formula; symmetry; system; functional; result
UMg3Ni8; R3m; (11-20) surface; r²SCAN; vacuum work function 4.0 eV
RhCr8; I4/mmm, #139; -; PBEsol+DMFT at 600 K with a fixed double counting, paramagnetic; "band gap of the paramagnetic state from DMFT 0.0 eV; effective mass enhancement from dynamical mean-field theory 1.52; DMFT-calculated electronic heat capacity coefficient per f.u. 52.1 mJ/(mol K²); largest DMFT instantaneous local moment m_inst along the spin quantisation axis 2.19 Bohr magnetons; DMFT long-time local moment along one axis in the paramagnetic state, maximum over sites 0.64 Bohr magnetons"